DFT results

According to HSE06, RbLi2BrCl2 (Immm) (-1.6% uniaxial strain along [010]) has a conduction-band effective mass of 0.40 m0. According to HISS, CBr4N2S3 (Pna21) (at 1 GPa) has a theoretical energy gap of 2.52 eV. According to HSE06, cubic NbCo2Sn (remark: doubtful: it includes the strain energy of another functional's geometry) has a formation energy from the elements of -0.30 eV per atom. At the GGA-PBEsol level, TiAuIn2 (P4/mmm) shows a DOS near EF (about ±0.2 eV) of 0.534 states/eV per atom and an average vF of 4.397 10⁵ m/s. According to HSE06@PBE, InAl3P3Sb (Pmm2) (+2% uniaxial strain along [001], other dimensions held) has a theoretical energy gap of 1.49 eV. At the r²SCAN level, SrAgCoF6 (Cc) shows a maximum spin magnetic moment on a single atom of 3.210 Bohr magnetons. At the PET-OMAD-S (machine-learned potential) level, SrRu2GeAs (Fmm2) (Fmm2 order) shows a speed of sound (shear waves, polycrystal) of 2.799 km/s and an elastic-constant Debye temperature TD of 347.8 K. At the r2SCAN+rVV10 level, CSe2 (Cmce) shows an atomic volume of 28.3 Å^3/atom.